DFT results

formula; case; theory; QTAIM charge of a single O atom 3.7 Å away from the defect centre [e]; QTAIM charge of a single O atom 3.9 Å away from the defect centre [e]; QTAIM charge of a single O atom 4.2 Å away from the defect centre [e]; QTAIM charge of a single Hf atom 4.3 Å away from the defect centre [e]
m-HfO2; substitutional zirconium on the hafnium site neighboring interstitial nitrogen, q = -1, 3-fold coordinated O site, host O–Hf bond lengths 2.04–2.14 Å; r²SCAN; -1.29; -1.29; -1.36; 2.64